First-principles data

## La2H4BrCl [P2/m]
r2SCANh results
remark: doubtful: it includes the strain energy of another functional's geometry
enthalpy of mixing ΔH_mix from the R-3m end members LaH2Br and LaH2Cl: 0.394 meV/atom